Computed values

surface reaction N2H4(ads) → NH2NH(ads) + H(ads) on Mo(110) precovered with 2.3 ethylcyclopentadienyl groups per nm², 1.75 nm² surface supercell; rev-vdW-DF2 (remark: this method missed its lab check on clean surfaces' barriers; the clean surface's cell may differ in width); energy of the transition state less that on the clean surface, both relative to the gas 0.65 eV
dissociation of adsorbed WOCl4 into WOCl3* and Cl* on Si-terminated WSi2(112) (tetragonal phase) bearing 4.8 CH3 per nm², 1.24 nm² surface supercell; optB88-vdW//rev-vdW-DF2 (remark: the same calculation in rev-vdW-DF2 missed its lab check on clean surfaces' barriers; the surface itself rearranges; the layer rearranges into a higher form than its reference, and a lower one may exist; the clean surface was searched harder than the layer; DFT didn't follow the whole path; it binds differently on the clean surface; the clean surface's value is doubtful); energy of the transition state less that on the clean surface, both relative to the gas 2.58 eV
dissociation of adsorbed AlCl3 into adsorbed AlCl2 and Cl on N(CH3)2-precovered Al/Sc-terminated Al3Sc(111) (4.3 N(CH3)2/nm²), 1.16 nm² surface supercell; optB88-vdW//rev-vdW-DF2 (remark: the same calculation in rev-vdW-DF2 missed its lab check on clean surfaces' barriers; the saddle has no imaginary mode on a rigid slab; the surface itself rearranges; it binds differently on the clean surface); energy of the transition state less that on the clean surface, both relative to the gas 0.64 eV
decomposition of N(CH3)2* to CH3NCH2* + H* over silicon-terminated Mo3Si(110) with preadsorbed carbon (8.9 atoms/nm²), 1.35 nm² surface supercell; optB88-vdW//rev-vdW-DF2 (remark: the same calculation in rev-vdW-DF2 missed its lab check on clean surfaces' barriers; the barrier may be too high, as the path starts above the reactants' lowest state; the surface itself rearranges; the layer rearranges into a higher form than its reference, and a lower one may exist; may include a further rebuilding of the surface); energy of the transition state less that on the clean surface, both relative to the gas 0.07 eV